formula & system & method & remark & Gibbs free energy increase at 25 °C between the two points that define the ωB97M-V barrier [kJ mol⁻¹] \\
\hline
the aqueous cleavage of the Si-Ge bond of Si(GeH3)(OH)2-GeH3 (a cluster model of SiGe) by HF2⁻ & 3 further explicit waters, etchant at 1 mol/L, associative path & B3LYP-D4/C-PCM & this method missed its lab check; ωB97M-V's barriers for Ge and SiGe are far above those from measured etch rates & 57.2 \\